Crystal	Space group	Case	Theory	Remark	Result
tetragonal InNiMg5	P4/mmm, No. 123	+0.75% biaxial strain in the (001) plane	N12	doubtful	energy relative to the unstrained cell 0.241 meV/atom
monoclinic C2H4N2S2	P21/c, No. 14	-	vdW-DF-cx	-	theoretical smallest direct gap 2.132 eV
tetragonal Sn4CuAu4	I-42m, No. 121	-	MACE-MPA-0 (machine-learned potential)	-	lowest optical phonon at the zone centre (negative if imaginary) 28.17 cm⁻¹
CaB4O7	Cmcm	+3.6% biaxial strain in the (001) plane, other dimensions held	HSE06 hybrid DFT	-	theoretical band gap 8.26 eV
Li5HF4	R-3m	+4.5% biaxial strain in the (0001) plane	r2SCAN meta-GGA	-	hole mass (harmonic mean over directions) 1.714 m_e; energy relative to the unstrained cell 14.18 meV/atom; mean in-plane stress, positive in tension 6.682 GPa
MnRh2Se4	C2/m	-	SevenNet-l3i5 (machine-learned potential)	-	shear modulus (Hill average) 17.61 GPa; Young's modulus (Hill average) 45.62 GPa; Poisson's ratio (Hill average) 0.295; longitudinal speed of sound in a polycrystal 3.017 km/s; transverse speed of sound in a polycrystal 1.626 km/s; elastic Debye temperature 197.3 K
monoclinic BiSnAu2In	C2/m, No. 12	-	DFT (PBEsol)	-	density of states within about 0.2 eV of the Fermi level 0.392 states/eV per atom
triclinic C12H16Cl4N2O6Pt	P-1, No. 2	at 2 GPa	HSE06+D3(BJ)	without LO-TO splitting	highest zone-center phonon 3709 cm⁻¹